Computed values

Crystal & Symmetry & Case & Functional & Remark & Density of states within about 0.2 eV of the Fermi energy [states/eV per atom] \\
\hline
V-Rh compound V$_4$Rh$_5$ & - & (100)-cut slab, ~8 Å thick ({110} of the parent cubic lattice) & DFT (r2SCAN) & - & 1.206 \\
In-Sn compound In$_8$Sn & I4/mmm & (110) face, d$_{slab}$ = 20.4 Å & DFT-PBEsol & doubtful & 0.456 \\
Zr$_3$TaS$_8$ (zirconium tantalum sulfide) & R-3m & 2D slab, 1-layer-thick film & BEEF-vdW & - & 0.417 \\
Sr-Y-In compound SrY$_4$In$_5$ & P4/mmm & - & hybrid DFT (HSE06) & - & 0.451 \\